DFT results

Crystal & Case & Functional & Remark & Result \\
\hline
bare amorphous HfO2 & reaction Ru(tmm)(CO)3 → RuC7H6O3* (in which its C bonds to the surface's O; Ru(tmm)(CO)3 = tricarbonyl(trimethylenemethane)ruthenium), 1.19 nm² cell & r²SCAN+rVV10 & one patch of a glass that a learned potential made & Bader partial charge on the reacting C atom in the transition-state structure 1.06 e \\
bare Ru(10-10) & reaction HfCl4 → HfCl3* + Cl* at a full inhibitor layer of aniline (bound by aniline → C6H6N* + ½ H2; 3.3 per nm²), less one molecule per cell,, 0.92 nm² cell & r²SCAN+rVV10 & r2SCAN+rVV10's magnetism here may be an artefact & reacting Hf-Cl distance at the transition state 3.55 Å; reacting Hf-Ru distance at the transition state 4.28 Å; reacting Cl-Ru distance at the transition state 2.60 Å \\
hydroxylated hexagonal La2O3(0001), with 10.0 OH per nm² & bis(ethylcyclopentadienyl)ruthenium adsorbed on a full inhibitor layer of aniline (bound by aniline + OH* → C6H6N* + H2O; 3.3 per nm²), less one molecule per cell,, 1.20 nm² cell, gas at 10 Pa & transition-state theory on r²SCAN+rVV10 & not checked against measurements; the slab has a lower form; the surface has many forms, and lower ones may exist; with estimated vibrations & log10 θ_mol,eq (fractional, non-reactive) at 250 °C -6.1 \\
bare W(110) & reaction Hf(NMe2)4 → C8H23HfN4* + H* (by C-H scission; Hf(NMe2)4 = tetrakis(dimethylamido)hafnium) at a full inhibitor layer of (3-aminopropyl)triethoxysilane (bound by APTES → SiC7H18NO2* + C2H5O*; 1.3 per nm²), less one molecule per cell,, 1.48 nm² cell, gas at 10 Pa & transition-state theory on rev-vdW-DF2//r²SCAN+rVV10 & not checked against measurements; an unconfirmed saddle; with estimated vibrations & Arrhenius activation energy referenced to the adsorbed state at 250 °C 0.57 eV; log10 of the first-order rate constant for reaction of the adsorbed species, in s⁻¹, at 250 °C 7.6; log10 of the reverse rate constant in s⁻¹ at 250 °C 1.2; log10 of the reactive sticking coefficient at 250 °C 0.0 \\
amorphous Al2O3 with 7.2 OH per nm², carrying the product of O-H* + Ru(acac)2(CO)2 → O-Ru(acac)(CO)2* + Hacac & H2 adsorbed, 2.22 nm² cell & r²SCAN+rVV10 & not checked against measurements; one patch of a glass that a learned potential made; the slab has a lower form & molecular ΔE_ads (negative for binding) -0.78 eV \\
bare W-terminated WC(0001) & reaction MoO2Cl2 → MoO2Cl* + Cl* at a full inhibitor layer of (dimethylamino)trimethylsilane (bound by SiMe3(NMe2) → SiC4H12N* + CH3*; 1.1 per nm²), 0.88 nm² cell & r²SCAN+rVV10 & not checked against measurements & ΔEr for forming the adsorbed products from the non-interacting reactants -4.39 eV \\
amorphous Si3N4 with 4.3 NH2 and 4.3 NH per nm², carrying the product of N-H* + Ru(cymene)(chd) → N-Ru(cymene)(chd·H)* & reaction Ru(cymene)(chd·H)* + H2 → Ru(chd·H)(H2)* + cymene (with the co-reactant's H-H bond parted), 1.16 nm² cell & r²SCAN+rVV10 & crowded by its periodic images; one patch of a glass that a learned potential made; the reference surface relaxed to a lower form; the saddle covers only part of the step; the slab has a lower form; the surface rearranged as it relaxed & Bader partial charge on the reacting Ru atom in the transition-state structure 0.81 e \\
Si(100)-(2×1):H with one H per dimer atom & reaction Ru(acac)2(CO)2 → RuC12H14O6* (in which the surface's Si-Si bond parts; Ru(acac)2(CO)2 = bis(acetylacetonato)dicarbonylruthenium), 2.36 nm² cell & optB88-vdW//r²SCAN+rVV10 & not checked against measurements & ΔEr for forming the adsorbed products from the non-interacting reactants -0.45 eV \\
amorphous SiO2 with 4.1 OH·nm⁻² following the surface reaction O-H* + Ru(cymene)(chd) → O-Ru(cymene)(chd·H)* & H2 adsorbed, 1.45 nm² cell & transition-state theory on ωB97M-V//r²SCAN+rVV10 & not checked against measurements; one patch of a glass that a learned potential made; the precursor's own reaction is doubtful; the slab has a lower form & Arrhenius activation energy for molecular desorption (250 °C) 0.09 eV; log10(k_des/s⁻¹) for molecular desorption at 150 °C 10.9; log10(k_des/s⁻¹) for molecular desorption at 250 °C 11.2; log10(k_des/s⁻¹) for molecular desorption at 350 °C 11.3; log10(k_des/s⁻¹) for molecular desorption at 450 °C 11.4 \\
pristine (100) surface of TiN & reaction [C6H6N]* + TiI4 → I* + [C6H6N]TiI3* at a full inhibitor layer of aniline (bound by aniline → C6H6N* + ½ H2; 4.5 per nm²), 1.78 nm² cell, gas at 10 Pa & transition-state theory on r²SCAN+rVV10 & not checked against measurements; a higher saddle may lie on the way; a product has no bond to the surface, and might desorb; from a constrained structure, not a true saddle; other bonds change too; the product can fall back, so it assumes a further step that takes 1 s; with estimated vibrations & log10(net TOF / s⁻¹) at 250 °C, without competing reactions -17.9; log10(net TOF / s⁻¹) at 400 °C, without competing reactions -15.3; log10(net TOF / s⁻¹) at 550 °C, without competing reactions -14.9 \\
clean Mo(110) & reaction MoO2Cl2 → MoO2Cl* + Cl* at a full inhibitor layer of (dimethylamino)dimethyl(3,3,3-trifluoropropyl)silane (bound by SiMe2(C2H4CF3)(NMe2) → SiC7H15NF3* + ½ H2; 2.0 per nm²), less one molecule per cell,, 1.54 nm² cell, gas at 10 Pa & transition-state theory on rev-vdW-DF2//r²SCAN+rVV10 & not checked against measurements; the product can fall back, so it assumes a further step that takes 1 s; with estimated vibrations & log10(net TOF / s⁻¹) at 250 °C, without competing reactions -1.8; log10(net TOF / s⁻¹) at 400 °C, without competing reactions -1.4; log10(net TOF / s⁻¹) at 550 °C, without competing reactions -1.2 \\
amorphous MoO3 with 4.1 OH per nm² (a model of molybdenum's native oxide), carrying the product of Mo(MeCp)(CO)2(NO) → Mo(MeCp)(CO)(NO)* + CO & reaction Mo(MeCp)(CO)(NO)* + H2 → MoH(MeCp)(CO)(NO)* + H* (with that H on an atom that held the fragment, with further changes of bonds), 1.46 nm² cell, gas at 10 Pa & transition-state theory on r²SCAN+rVV10 & not checked against measurements; a spin crossing wasn't calculated; one patch of a glass that a learned potential made; other bonds change too; the precursor's own reaction is doubtful; the product can fall back, so it assumes a further step that takes 1 s & log10(net TOF / s⁻¹) at 150 °C, without competing reactions -9.5; log10(net TOF / s⁻¹) at 250 °C, without competing reactions -8.8; log10(net TOF / s⁻¹) at 350 °C, without competing reactions -9.1; log10(net TOF / s⁻¹) at 450 °C, without competing reactions -9.4 \\
bare Cu(111) & tris(tert-butoxy)(hydroxy)silane adsorbed, 1.48 nm² cell & optB88-vdW//r²SCAN+rVV10 & not checked against measurements & molecular ΔE_ads (negative for binding) -1.22 eV \\
AlN(0001) (3 NH2 + 1 NH3 on every four surface Al atoms) with the surface product of N-H* + MoOF4 → N-MoOF3* + HF & reaction MoOF3* + H2 → MoHF3(OH)*, 1.00 nm² cell & r²SCAN+rVV10 & the polar slab has an unscreened field; the precursor's own reaction is doubtful; the reference surface relaxed to a lower form & Bader partial charge on the reacting Mo atom in the transition-state structure 2.72 e; Bader partial charge on the reacting O atom in the transition-state structure -1.08 e \\
amorphous Si2N2O slab bearing NH2 (1.7 nm⁻²), OH (3.4 nm⁻²) and NH (3.4 nm⁻²) & reaction Ru(dmbd)(CO)3 → Ru(dmbd)(CO)2* + CO (Ru(dmbd)(CO)3 = tricarbonyl(2,3-dimethylbutadiene)ruthenium), 1.18 nm² cell & optB88-vdW//r²SCAN+rVV10 & r2SCAN+rVV10 missed its lab check on barriers; its edge-sharing tetrahedra may be unusually reactive; one patch of a glass that a learned potential made; the slab has a lower form & activation barrier from the adsorbed state 1.65 eV; transition-state energy relative to the separated reactants 0.66 eV \\
bare Co(0001) & Co(CO)3(NO) adsorbed, 0.84 nm² cell & transition-state theory on r²SCAN+rVV10 & - & Arrhenius activation energy for molecular desorption (250 °C) 2.66 eV; log10 of the prefactor of molecular desorption in s⁻¹ at 250 °C 18.6; log10(k_des/s⁻¹) for molecular desorption at 150 °C -13.1; log10(k_des/s⁻¹) for molecular desorption at 250 °C -7.0; log10(k_des/s⁻¹) for molecular desorption at 350 °C -2.9; log10(k_des/s⁻¹) for molecular desorption at 450 °C 0.0 \\